Calculated properties

Task: estimate the r2SCAN+D3(BJ) result for a neutral S vacancy (site 1 of 7) in MgCd2Zn4S7 [Cm] (28-atom cell, from the pure elements).
Answer: ΔE_f 4.41 eV